Calculated properties

## γ-MnSe(11-20) surface
r2SCAN results
surface energy γ: 0.47 J m-2